1. Au3KLiNaP2 (R3m, No. 160): HSE06 computed band gap 0.7 eV
2. Fe6NiPd5 (Immm, No. 71): PET-OMat-S (machine-learned potential) formation energy -0.1 eV/atom
3. F2Mn (I4/mmm, No. 139): HISS net magnetic moment 0.0 μB/atom
4. CMn2 (C2/m, No. 12), spins 90° spiral: AM05 net magnetic moment 0.0 μB/atom
5. Cd5SSeTe3 (Cm): Stillinger-Weber (force field) volume 31 Å³/atom
6. BaBiSe2F (P4/nmm), +1% uniaxial strain along [110]: HSE06 computed smallest direct gap 1.104 eV, energy relative to the unstrained cell 0.664 meV/atom, uniaxial stress, positive in tension 0.837 GPa
7. Al2As5Ga6Sb3 (R3m, No. 160): PET-OMAD-S (machine-learned potential) elastic constant C44 30.19 GPa, Poisson's ratio (Hill average) 0.257, Vickers hardness (empirical estimate) 4.939 GPa, longitudinal speed of sound in a polycrystal 4.459 km/s, transverse speed of sound in a polycrystal 2.550 km/s, elastic Debye temperature 288.4 K
8. orthorhombic tridymite (O2Si) (C2221, No. 20), +1% uniaxial strain along [100]: MS-B86bl energy relative to the unstrained cell 0.157 meV/atom, uniaxial stress, positive in tension 0.633 GPa
9. CdS2Se2Zn3 (Cmm2, No. 35): PBEsol density 4.981 g/cm³, mean distance to the nearest neighbour 2.390 Å, lattice constant a 7.916 Å, lattice constant b 7.962 Å, lattice constant c 5.613 Å, mean distance from the Cd site to its 4 nearest neighbours 2.549 Å
10. ordered Mg0.4Hg0.6S (I-4m2, No. 119): rSCAN volume 25 Å³/atom
11. O2V(R): vdW-DF net magnetic moment 0.3 μB/atom
12. ordered Sn0.5Si0.5C3 (Amm2, No. 38): PBEsol (remark: without LO-TO splitting) highest zone-center phonon frequency 1646 cm-1
13. Au4Ca2GaGe3 (P-4m2, No. 115): MACE-MPA-0 (machine-learned potential) bulk modulus 70 GPa
14. La2Sc4Sb2S (Cm): MACE-MPA-0 (machine-learned potential) shear modulus (Hill average) 21.54 GPa, Young's modulus (Hill average) 56.25 GPa, Poisson's ratio (Hill average) 0.306, longitudinal speed of sound in a polycrystal 3.875 km/s, transverse speed of sound in a polycrystal 2.050 km/s, elastic Debye temperature 229.1 K
15. C7H5N3O6 (P-1, No. 2): r²SCAN+D3(BJ) (remark: doubtful: the cell isn't fully relaxed) mean electron effective mass 3.90 m_e
16. Nb5Ni (P4/mmm, No. 123): WC density of states within about 0.2 eV of the Fermi level 1.220 states/eV per atom
17. Cr2Cu5Ni (I4/mmm, No. 139): PBEsol volume 12 Å³/atom
18. Cd2GeSe4 (I-4, No. 82): MS1 hole mass (harmonic mean over directions) 0.347 m_e
19. C8H18N2O4 (C2/m, No. 12): HSE06+D3(BJ) lowest optical phonon at the zone centre (negative if imaginary) -105.8 cm⁻¹
20. Mn4P3 (C2/m, No. 12), at 3 GPa: r2SCAN lattice constant a 12.79 Å, lattice constant b 3.201 Å, lattice constant c 8.631 Å, density 5.981 g/cm³, mean distance to the nearest neighbour 2.272 Å, shortest distance from Mn to its first shell of neighbours 2.237 Å
21. GeZn8 (I4/mmm, No. 139): PET-MAD-S 1.6 (machine-learned potential) lowest optical phonon at the zone centre (negative if imaginary) 66.30 cm⁻¹
22. AlGeO6Ta (P42nm, No. 102): PBEsol hole mass (harmonic mean over directions) 1.620 m_e
23. TiMo (P4/nmm): PBEsol volume 16 Å³/atom
24. Ge2NbSi4Ta2 (Fmm2, No. 42): PBEsol (remark: without LO-TO splitting) highest zone-center phonon frequency 336 cm-1